## NiSi [Pnma], added Cl atom, having taken the site of one Si, which it pushed off
PBEsol results
remark: not checked against measurements; a lower pair with a displaced host atom isn't counted
formation energy above that of the most favorable Cl site, at the Ni-rich extreme where the formation energy of a native defect falls to zero: 3.34 eV
formation energy above that of the most favorable Cl site, at the Si-rich extreme where the formation energy of a native defect falls to zero: 1.78 eV
formation energy relative to the most stable Cl site, at the midpoint of the chemical potential range: 2.31 eV